DFT results

When an O vacancy (charge +1) in amorphous InGaZnO4 (cooled at 3 K/ps) is calculated with HSE06 on r2SCAN geometries (remark: not checked against measurements; a learned potential made the glass; such forms are almost never the stable ones; some sites may ionize in a larger cell), the average overall EPR linewidth (standard deviation) from In, Ga and H hyperfine interactions for 30 sites is 192.0 mT, the rms width of the whole ESR spectrum from In, Ga and H hyperfine splittings (smallest of 30 sites) is 45.3 mT, the second-moment width √M2 of the whole EPR spectrum from In, Ga and H hyperfine couplings (highest of 30 sites) is 670.0 mT and the site-to-site scatter (1σ, 30 sites) in the standard deviation of the entire EPR pattern arising from In, Ga and H hyperfine interactions is 172.4 mT.
When the reaction O-H* + RuO4 → O-RuO3(OH)* at a full inhibitor layer of 1,3-dimethylimidazol-2-ylidene (bound by IMe + H* → C5H9N2*; 0.7 per nm²) on amorphous SiO2 with 4.1 OH per nm² (1.45 nm² cell) is calculated with HSE06-D3(BJ)//r2SCAN+rVV10 (remark: not checked against measurements; its electronic state is in doubt; one patch of a glass that a learned potential made; the slab has a lower form), the ΔE_rxn (separated reactants → adsorbed products) is 0.54 eV.